{"compound": "NiV2Se4", "space_group": "C2/m", "method": "DFT (r2SCAN)", "C44 [GPa]": 58.0, "C55 [GPa]": 45.5, "C66 [GPa]": 33.0, "C15 [GPa]": -11.2, "C25 [GPa]": 6.4, "C35 [GPa]": 1.2}
{"compound": "RhPt2Bi4", "space_group": "C2/m", "method": "DFT (r2SCAN)", "C11 [GPa]": 141, "C12 [GPa]": 65.0, "C13 [GPa]": 50.6, "C22 [GPa]": 139, "C23 [GPa]": 79.0, "C33 [GPa]": 130}
{"compound": "Mg3ZnGa12", "space_group": "P4/mmm", "method": "DFT (r2SCAN)", "C11 [GPa]": 79.4, "C12 [GPa]": 49.9, "C13 [GPa]": 48.6, "C33 [GPa]": 83.9, "C44 [GPa]": 1.6, "C66 [GPa]": 12.5}
{"compound": "NbMnSi", "space_group": "Pnma", "method": "DFT (r2SCAN)", "C44 [GPa]": 148, "C55 [GPa]": 118, "C66 [GPa]": 176}